Measurements on ZrC (Fm-3m) find a work function of 3.8 eV. According to WC, the (001) surface of cubic ZrC (14.0-Å-thick slab) has a work function of 4.1 eV.
According to DFT-r2SCAN, the (10$\bar{1}$0) surface of Ta$_2$HfC$_3$ (#164) (8.3-Å-thick slab) has a work function of 4.6 eV.
According to DFT-PBE, the (10$\bar{1}$0) surface of AgCaP (#189) (6.1-Å-thick slab) (remark: doubtful) has a work function of 2.8 eV.
At the DFT-r2SCAN level, the (100) surface of Hf$_3$Ge$_2$ (#127) (3.6-Å-thick slab) shows a work function of 4.0 eV.
In the lab, SiC (4H, P63mc) shows a work function of 4.5 eV. At the DFT-PBE level, the (001) surface of rock-salt SiC (8.1-Å-thick slab) shows a work function of 4.7 eV.
According to DFT-PBEsol, the (010) surface of ordered Hf$_{0.5}$Ti$_{0.5}$Si (#26) (5.1-Å-thick slab) has a work function of 4.2 eV.
At the r2SCAN+rVV10 level, the (111) surface of L12 MnPt3 (Pm-3m) (8.9 Å film) shows a work function of 5.2 eV.
According to DFT-r2SCAN, the (001) surface of NbTa$_2$Ge$_4$Si$_2$ (#21) (20.0-Å-thick slab) has a work function of 4.4 eV.
According to optB86b-vdW, a (11$\bar{2}$0) slab of Ti (~7 Å thick, outermost Ti replaced by Ta) has a work function of 4.0 eV.
At the DFT-PBEsol level, the (001) surface of orthorhombic NiTiSi (7.0-Å-thick slab) shows a work function of 4.0 eV.
According to DFT-r2SCAN, the (010) surface of Zr$_2$HfN$_3$ (#71) (6.8-Å-thick slab) has a work function of 2.0 eV.
At the DFT-PBE level, the (100) surface of Hf3NbN4 (C2/m) (5.2 Å film) shows a work function of 4.2 eV.
At the DFT (LDA) level, the (10$\bar{1}$1) surface of C$_4$Si (#166) (7.1-Å-thick slab) shows a work function of 5.8 eV.
At the DFT (LDA) level, the (11-20) surface of NiAl6 (R-3m) (5.6 Å film) shows a work function of 4.3 eV.
At the DFT-PBE level, the (110) surface of CoMnVTi (#99) (4.1-Å-thick slab) shows a work function of 4.3 eV.
At the DFT-r2SCAN level, the (11$\bar{2}$0) surface of Co$_2$Fe (#187) (6.1-Å-thick slab) shows a work function of 4.3 eV.